Calculated properties

1. S4SnV (P2/m): r2SCAN+D3(BJ) cell volume per atom 20.4 A^3/atom
2. Cs2PdBr4 (cesium tetrabromopalladate) (I4/mmm): DD-PBE0 calculated band gap 4.78 eV
3. MoNb2W (Imm2): GGA-PBEsol N(E) within ~0.4 eV of EF 0.688 states/eV per atom, frequency of the highest optical mode at Γ in the computed cell 257.4 cm⁻¹, mixing enthalpy with respect to Fd-3m NbW and Fd-3m NbMo -0.542 meV atom⁻¹
4. S5Se5Ti4Zr (P3m1): HSE06 hybrid DFT N(E) within ~0.4 eV of EF 0.149 states/eV per atom